Calculated properties

Ga₄Ti₃ [Immm]; SevenNet-l3i5 (machine-learned potential); volume: 16.4 Å³ per atom
Cl [P2₁/c]; TASK; theoretical band gap: 2.88 eV
Co4Pd3Ni [Immm]; r2SCAN; lattice constant a: 3.640 Å; lattice constant b: 3.770 Å; lattice constant c: 14.61 Å; density: 10.16 g/cm³; mean distance to the nearest neighbour: 2.521 Å
Al₄As₂GaInP₄ [Cm], +1.5% uniaxial strain along [001]; r2SCAN; volume: 22.2 Å³ per atom
Se₂SnZn [I-42d]; PBEsol; energy of formation: -0.36 eV per atom
GePb₄Te₅ [I4]; LDA (remark: doubtful: it includes the strain energy of another functional's geometry); energy of formation: -0.29 eV per atom
C8H5ClAs4 [P-1]; r2SCAN+D3(BJ); hole mass (harmonic mean over directions): 1.869 m_e
AsAuC₂Ta₄ [P-6m2]; TM; energy of formation: -0.57 eV per atom
Sr2OTe [P4/nmm], at 8 GPa; G0W0+BSE; median energy of the optical transitions: 6.055 eV
C6H6N4O2 [P-1], +3% biaxial strain in the (001) plane, other dimensions held; rVV10; energy relative to the unstrained cell: 2.551 meV/atom; mean in-plane stress, positive in tension: 1.340 GPa
GeLuSi [Cmcm]; PBEsol; bulk modulus: 88 GPa
C₃Si₂ [Imma], +0.8% biaxial strain in the (010) plane; rVV10; energy relative to the unstrained cell: 2.479 meV/atom; mean in-plane stress, positive in tension: 4.364 GPa